Calculated properties

Within r2SCAN, an O atom (bonded to 3 Ga; 2.70 Å from the defect) at an O vacancy holding one H (charge -1; as H on metal; the missing O was bonded to 2 In and 1 Ga; nearest metals Ga at 1.8 Å, In at 2.2 Å, In at 2.4 Å, Ga at 3.4 Å and Zn at 3.5 Å) in amorphous oxide with a metal composition of In:Ga:Zn = 3:1:2 (remark: not checked against measurements; a learned potential made the glass; it may ionize in a larger cell; metals trap two of the electrons, and in HSE06 such forms are almost never as stable as charge +1; without the cell's charged background, about 0.2 eV higher per unit of positive charge; with the core hole its sign may differ) is found to have a ΔE$_{B}$(O 1s, initial state) with respect to the pristine-film O average of 0.58 eV and an initial-state oxygen 1s core-electron binding energy minus that of the same atom without the defect of -0.23 eV. Within r2SCAN, an O atom (bonded to 1 In, 1 Ga and 1 Zn; 3.83 Å from the defect) at interstitial H (charge -1; as a hydroxyl; nearest metals Ga at 2.6 Å, Ga at 2.7 Å, Zn at 2.8 Å, In at 2.9 Å and In at 3.0 Å) in a-InGaZnO$_{4}$ at a low density of 5.53 g/cm³ (remark: not checked against measurements; a learned potential made the glass; metals trap two of the electrons, and in HSE06 such forms are almost never as stable as charge +1; includes a lasting rearrangement of the glass; without the cell's charged background, about 0.2 eV higher per unit of positive charge; with the core hole its sign may differ) is found to have a ΔE$_{B}$(O 1s, initial state) with respect to the pristine-film O average of 0.12 eV and an initial-state oxygen 1s core-electron binding energy minus that of the same atom without the defect of -0.18 eV. An O atom (bonded to 3 In and 1 Zn; 2.67 Å from the defect) at an O vacancy holding one H (charge -1; as H on metal; the missing O was bonded to 1 In, 1 Ga and 2 Zn; nearest metals In at 1.4 Å, In at 2.1 Å, In at 2.1 Å, Zn at 3.0 Å and Ga at 3.4 Å) in amorphous oxide with a metal composition of In:Ga:Zn = 4:2:3 was studied in r2SCAN (remark: not checked against measurements; a learned potential made the glass; metals trap two of the electrons, and in HSE06 such forms are almost never as stable as charge +1; without the cell's charged background, about 0.2 eV higher per unit of positive charge; with the core hole its sign may differ), where its ΔE$_{B}$(O 1s, initial state) with respect to the pristine-film O average equals -0.26 eV and its initial-state oxygen 1s core-electron binding energy minus that of the same atom without the defect equals 0.09 eV. An O atom (bonded to 1 In, 1 Ga and 1 Zn; 3.11 Å from the defect) at an O vacancy (charge 0; the missing O was bonded to 2 In and 2 Zn; nearest metals Zn at 1.7 Å, In at 2.2 Å, In at 2.6 Å, Zn at 3.0 Å and Ga at 3.1 Å) in amorphous oxide with a metal composition of In:Ga:Zn = 1:1:2 was studied in r2SCAN (remark: not checked against measurements; a learned potential made the glass; with the core hole its sign may differ), where its ΔE$_{B}$(O 1s, initial state) with respect to the pristine-film O average equals 0.23 eV and its initial-state oxygen 1s core-electron binding energy minus that of the same atom without the defect equals 0.36 eV. Within r2SCAN, an O atom (bonded to 4 In; 3.98 Å from the defect) at an O vacancy holding one H (charge -1; as H on metal; the missing O was bonded to 3 In and 1 Ga; nearest metals Ga at 1.3 Å, In at 1.7 Å, In at 2.6 Å, In at 2.6 Å and In at 3.7 Å) in non-crystalline In-Ga oxide of metal composition In:Ga = 3:1 (remark: not checked against measurements; a learned potential made the glass; metals trap two of the electrons, and in HSE06 such forms are almost never as stable as charge +1; without the cell's charged background, about 0.2 eV higher per unit of positive charge; with the core hole its sign may differ) is found to have a ΔE$_{B}$(O 1s, initial state) with respect to the pristine-film O average of 0.40 eV and an initial-state oxygen 1s core-electron binding energy minus that of the same atom without the defect of -0.12 eV. Within r2SCAN, an O atom (bonded to 1 In, 2 Ga and 1 Zn; 3.95 Å from the defect) at interstitial H (charge +1; as a hydroxyl; nearest metals In at 2.5 Å, In at 2.7 Å, Ga at 3.0 Å, In at 3.2 Å and In at 3.3 Å) in amorphous oxide with a metal composition of In:Ga:Zn = 1:4:1 (remark: not checked against measurements; a learned potential made the glass; without the cell's charged background, about 0.2 eV higher per unit of positive charge; with the core hole its sign may differ) is found to have a ΔE$_{B}$(O 1s, initial state) with respect to the pristine-film O average of -0.17 eV and an initial-state oxygen 1s core-electron binding energy minus that of the same atom without the defect of 0.09 eV. An O atom (bonded to 1 Ga and 2 Zn; to 1 Ga and 3 Zn without the defect; 2.23 Å from the defect) at interstitial H (charge +1; as a hydroxyl; nearest metals Zn at 2.4 Å, Zn at 2.5 Å, In at 2.6 Å, Zn at 2.7 Å and Zn at 3.0 Å) in amorphous oxide with a metal composition of In:Ga:Zn = 1:3:2 was studied in r2SCAN (remark: not checked against measurements; a learned potential made the glass; without the cell's charged background, about 0.2 eV higher per unit of positive charge; with the core hole its sign may differ), where its ΔE$_{B}$(O 1s, initial state) with respect to the pristine-film O average equals 0.09 eV and its initial-state oxygen 1s core-electron binding energy minus that of the same atom without the defect equals -0.17 eV. An O atom (bonded to 3 Ga; 3.73 Å from the defect) at interstitial H (charge -1; as a hydroxyl; nearest metals Ga at 2.3 Å, In at 2.4 Å, Ga at 2.6 Å, Zn at 2.6 Å and In at 2.6 Å) in amorphous In-Ga-Zn oxide (In:Ga:Zn = 1:2:1) was studied in r2SCAN (remark: not checked against measurements; a learned potential made the glass; metals trap two of the electrons, and in HSE06 such forms are almost never as stable as charge +1; includes a lasting rearrangement of the glass; without the cell's charged background, about 0.2 eV higher per unit of positive charge; with the core hole its sign may differ), where its ΔE$_{B}$(O 1s, initial state) with respect to the pristine-film O average equals -0.38 eV and its initial-state oxygen 1s core-electron binding energy minus that of the same atom without the defect equals -0.50 eV. Within r2SCAN, an O atom (bonded to 2 In and 1 Zn; to 1 In and 3 Zn without the defect; 3.82 Å from the defect) at interstitial H (charge -1; as a hydroxyl; nearest metals Zn at 2.4 Å, In at 2.5 Å, Zn at 2.7 Å, Zn at 2.7 Å and In at 2.9 Å) in amorphous oxide with a metal composition of In:Ga:Zn = 2:1:2 (remark: not checked against measurements; a learned potential made the glass; metals trap two of the electrons, and in HSE06 such forms are almost never as stable as charge +1; includes a lasting rearrangement of the glass; without the cell's charged background, about 0.2 eV higher per unit of positive charge; with the core hole its sign may differ) is found to have a ΔE$_{B}$(O 1s, initial state) with respect to the pristine-film O average of -0.84 eV and an initial-state oxygen 1s core-electron binding energy minus that of the same atom without the defect of -0.76 eV. An O atom (bonded to 3 Ga; 3.62 Å from the defect) at interstitial H (charge -1; as H on metal; nearest metals Ga at 1.6 Å, Ga at 2.5 Å, Ga at 2.8 Å, Ga at 3.0 Å and Ga at 3.3 Å) in non-crystalline Ga-Zn oxide of metal composition Ga:Zn = 5:1 was studied in r2SCAN (remark: not checked against measurements; a learned potential made the glass; usually not the lowest form at this charge; without the cell's charged background, about 0.2 eV higher per unit of positive charge; with the core hole its sign may differ), where its ΔE$_{B}$(O 1s, initial state) with respect to the pristine-film O average equals -0.52 eV and its initial-state oxygen 1s core-electron binding energy minus that of the same atom without the defect equals -0.32 eV. An O atom (bonded to 4 In; 2.91 Å from the defect) at an O vacancy (charge 0; the missing O was bonded to 3 In and 1 Ga; nearest metals Ga at 1.6 Å, In at 1.8 Å, In at 2.4 Å, In at 2.7 Å and In at 3.4 Å) in amorphous oxide with a metal composition of In:Ga:Zn = 3:1:1 was studied in r2SCAN (remark: not checked against measurements; a learned potential made the glass; with the core hole its sign may differ), where its ΔE$_{B}$(O 1s, initial state) with respect to the pristine-film O average equals 0.42 eV and its initial-state oxygen 1s core-electron binding energy minus that of the same atom without the defect equals 0.03 eV. An O atom (bonded to 3 In and 1 Zn; 3.64 Å from the defect) at an O vacancy (charge 0; the missing O was bonded to 1 In, 2 Ga and 1 Zn; nearest metals Ga at 1.5 Å, In at 1.9 Å, Zn at 2.0 Å, Ga at 2.4 Å and In at 3.2 Å) in amorphous oxide with a metal composition of In:Ga:Zn = 2:1:3 was studied in r2SCAN (remark: not checked against measurements; a learned potential made the glass; with the core hole its sign may differ), where its ΔE$_{B}$(O 1s, initial state) with respect to the pristine-film O average equals -0.15 eV and its initial-state oxygen 1s core-electron binding energy minus that of the same atom without the defect equals -0.02 eV. An O atom (bonded to 3 Ga; 3.47 Å from the defect) at an O vacancy holding one H (charge -1; as H on metal; the missing O was bonded to 3 Ga; nearest metals Ga at 1.6 Å, Ga at 1.6 Å, Ga at 2.1 Å, Ga at 3.3 Å and Ga at 3.4 Å) in amorphous Ga$_{2}$O$_{3}$ (a-Ga$_{2}$O$_{3}$) was studied in r2SCAN (remark: not checked against measurements; a learned potential made the glass; metals trap two of the electrons, and in HSE06 such forms are almost never as stable as charge +1; without the cell's charged background, about 0.2 eV higher per unit of positive charge; with the core hole its sign may differ), where its ΔE$_{B}$(O 1s, initial state) with respect to the pristine-film O average equals 0.06 eV and its initial-state oxygen 1s core-electron binding energy minus that of the same atom without the defect equals 0.19 eV. An O atom (bonded to 4 Zn; 3.64 Å from the defect) at interstitial H (charge -1; as H on metal; nearest metals Zn at 1.6 Å, Zn at 1.9 Å, Zn at 2.4 Å, Zn at 2.4 Å and Zn at 2.9 Å) in non-crystalline In-Zn oxide of metal composition In:Zn = 1:5 was studied in r2SCAN (remark: not checked against measurements; a learned potential made the glass; usually not the lowest form at this charge; without the cell's charged background, about 0.2 eV higher per unit of positive charge; with the core hole its sign may differ), where its ΔE$_{B}$(O 1s, initial state) with respect to the pristine-film O average equals -0.15 eV and its initial-state oxygen 1s core-electron binding energy minus that of the same atom without the defect equals 0.00 eV. Within r2SCAN, an O atom (bonded to 2 In, 1 Ga and 1 Zn; 3.40 Å from the defect) at an O vacancy holding one H (charge -1; as H on metal; the missing O was bonded to 1 In, 1 Ga and 1 Zn; nearest metals Ga at 2.1 Å, Zn at 2.3 Å, Zn at 3.1 Å, In at 3.4 Å and Zn at 3.5 Å) in amorphous oxide with a metal composition of In:Ga:Zn = 1:3:6 (remark: not checked against measurements; a learned potential made the glass; it may ionize in a larger cell; metals trap two of the electrons, and in HSE06 such forms are almost never as stable as charge +1; without the cell's charged background, about 0.2 eV higher per unit of positive charge; with the core hole its sign may differ) is found to have a ΔE$_{B}$(O 1s, initial state) with respect to the pristine-film O average of 0.06 eV and an initial-state oxygen 1s core-electron binding energy minus that of the same atom without the defect of 0.00 eV. An O atom (bonded to 1 Ga and 2 Zn; 3.87 Å from the defect) at interstitial H (charge -1; as a hydroxyl; nearest metals Zn at 2.2 Å, Ga at 2.3 Å, Zn at 2.5 Å, Zn at 2.6 Å and Zn at 2.7 Å) in non-crystalline Ga-Zn oxide of metal composition Ga:Zn = 1:5 was studied in r2SCAN (remark: not checked against measurements; a learned potential made the glass; metals trap two of the electrons, and in HSE06 such forms are almost never as stable as charge +1; includes a lasting rearrangement of the glass; without the cell's charged background, about 0.2 eV higher per unit of positive charge; with the core hole its sign may differ), where its ΔE$_{B}$(O 1s, initial state) with respect to the pristine-film O average equals -0.82 eV and its initial-state oxygen 1s core-electron binding energy minus that of the same atom without the defect equals 0.04 eV. An O atom (bonded to 1 In and 3 Zn; 1.82 Å from the defect) at an O vacancy (charge +2; the missing O was bonded to 2 In and 2 Zn; nearest metals In at 1.6 Å, Zn at 2.8 Å, In at 2.8 Å, Zn at 3.2 Å and Zn at 3.2 Å) in amorphous In-Zn oxide (In:Zn = 1:3) was studied in r2SCAN (remark: not checked against measurements; a learned potential made the glass; includes a lasting rearrangement of the glass; without the cell's charged background, about 0.2 eV higher per unit of positive charge; with the core hole its sign may differ), where its ΔE$_{B}$(O 1s, initial state) with respect to the pristine-film O average equals 0.46 eV and its initial-state oxygen 1s core-electron binding energy minus that of the same atom without the defect equals 0.39 eV. An O atom (bonded to 3 In and 1 Zn; 2.74 Å from the defect) at an O vacancy (charge 0; the missing O was bonded to 2 In and 1 Zn; nearest metals In at 1.7 Å, Zn at 1.7 Å, In at 1.8 Å, Zn at 3.4 Å and Zn at 3.5 Å) in non-crystalline In-Zn oxide of metal composition In:Zn = 1:1 was studied in r2SCAN (remark: not checked against measurements; a learned potential made the glass; with the core hole its sign may differ), where its ΔE$_{B}$(O 1s, initial state) with respect to the pristine-film O average equals 0.20 eV and its initial-state oxygen 1s core-electron binding energy minus that of the same atom without the defect equals 0.18 eV. Within r2SCAN, an O atom (bonded to 2 In and 2 Zn; 3.54 Å from the defect) at interstitial H (charge -1; as H on metal; nearest metals In at 1.8 Å, Zn at 1.9 Å, In at 2.3 Å, Ga at 2.5 Å and Zn at 3.4 Å) in amorphous oxide with a metal composition of In:Ga:Zn = 5:1:3 (remark: not checked against measurements; a learned potential made the glass; usually not the lowest form at this charge; without the cell's charged background, about 0.2 eV higher per unit of positive charge; with the core hole its sign may differ) is found to have a ΔE$_{B}$(O 1s, initial state) with respect to the pristine-film O average of -0.13 eV and an initial-state oxygen 1s core-electron binding energy minus that of the same atom without the defect of 0.05 eV. An O atom (neighbours Ga at 1.80 Å (which has 4 O), Zn at 1.96 Å (4 O), In at 2.16 Å (6 O); H at 2.27 Å; 2.28 Å from the defect) at interstitial H (charge -1; as H on metal; nearest metals In at 1.8 Å, In at 2.0 Å, Ga at 2.8 Å, In at 3.1 Å and Zn at 3.2 Å) in amorphous oxide with a metal composition of In:Ga:Zn = 2:2:1 was studied in r2SCAN (remark: not checked against measurements; a learned potential made the glass; usually not the lowest form at this charge; without the cell's charged background, about 0.2 eV higher per unit of positive charge; with the core hole its sign may differ), where its ΔE$_{B}$(O 1s, initial state) with respect to the pristine-film O average equals -0.30 eV and its initial-state oxygen 1s core-electron binding energy minus that of the same atom without the defect equals -0.54 eV. An O atom (bonded to 1 In, 1 Ga and 2 Zn; 3.74 Å from the defect) at interstitial H (charge +1; as a hydroxyl; nearest metals Ga at 2.5 Å, In at 2.7 Å, In at 3.0 Å, In at 3.3 Å and Zn at 3.5 Å) in amorphous oxide with a metal composition of In:Ga:Zn = 2:1:1 was studied in r2SCAN (remark: not checked against measurements; a learned potential made the glass; without the cell's charged background, about 0.2 eV higher per unit of positive charge; with the core hole its sign may differ), where its ΔE$_{B}$(O 1s, initial state) with respect to the pristine-film O average equals 0.75 eV and its initial-state oxygen 1s core-electron binding energy minus that of the same atom without the defect equals 0.15 eV. An O atom (bonded to 3 In and 1 Ga; 3.79 Å from the defect) at interstitial H (charge +1; as a hydroxyl; nearest metals Zn at 2.2 Å, In at 2.6 Å, In at 2.7 Å, In at 2.8 Å and In at 2.9 Å) in amorphous In-Ga-Zn oxide (In:Ga:Zn = 10:1:1) was studied in r2SCAN (remark: not checked against measurements; a learned potential made the glass; without the cell's charged background, about 0.2 eV higher per unit of positive charge; with the core hole its sign may differ), where its ΔE$_{B}$(O 1s, initial state) with respect to the pristine-film O average equals 0.14 eV and its initial-state oxygen 1s core-electron binding energy minus that of the same atom without the defect equals 0.08 eV. The model's only O atom bonded to two Hf and two In in the amorphous HfO2 in a stack of amorphous HfO2 on amorphous In3GaZn2O8 was studied in PBEsol on HSE06 geometries (remark: atoms' shifts narrowly missed their lab check; one small model of the interface; includes this model's interface dipole), where its O 1s initial-state CLS with respect to the average line position in the a-In$_{3}$GaZn$_{2}$O$_{8}$ interior equals 0.26 eV. Within r2SCAN, an O atom (bonded to 2 Ga and 1 Zn; 3.25 Å from the defect) at an O vacancy (charge +2; the missing O was bonded to 1 In, 1 Ga and 2 Zn; nearest metals Zn at 1.7 Å, Zn at 2.1 Å, Ga at 2.3 Å, In at 2.7 Å and Zn at 3.1 Å) in amorphous oxide with a metal composition of In:Ga:Zn = 1:1:4 (remark: not checked against measurements; a learned potential made the glass; without the cell's charged background, about 0.2 eV higher per unit of positive charge; with the core hole its sign may differ) is found to have a ΔE$_{B}$(O 1s, initial state) with respect to the pristine-film O average of 0.16 eV and an initial-state oxygen 1s core-electron binding energy minus that of the same atom without the defect of 0.49 eV.